{"compound": "bare W(110) slab", "system": "reaction Hf(NMe2)4 → C8H23HfN4* + H* (by C-H scission; Hf(NMe2)4 = tetrakis(dimethylamido)hafnium) at a full inhibitor layer of C6H6 (bound by C6H6 → C6H5* + ½ H2; 2.7 per nm²), 1.48 nm² supercell", "method": "r2SCAN+rVV10", "Bader charge of the reacting W atom at the transition state [e]": 0.21, "Bader charge of the reacting C atom at the transition state [e]": 0.65, "Bader charge of the reacting H atom at the transition state [e]": -0.40}